{"compound": "N vacancy in a stack of monoclinic HfO2(010) between TiN(001) electrodes with 7.5 more O per nm²", "system": "4.4 Å inside the electrode from interface 1, at a site bonded to 6 Ti, 9.4×10¹³ per cm²", "method": "PBEsol", "remark": "one site in one model; only its sign was checked against measurements", "electron barrier shift (positive for an increase in effective work function) [eV]": -0.01}
{"compound": "Mo vacancy in a stack of amorphous Al2O3 between Mo(110) electrodes", "system": "4.4 Å inside the electrode from interface 1, at a site bonded to 14 Mo, 8.9×10¹³ per cm²", "method": "r2SCAN", "remark": "one site in one model; only its sign was checked against measurements", "electron barrier shift (positive for an increase in effective work function) [eV]": 0.05}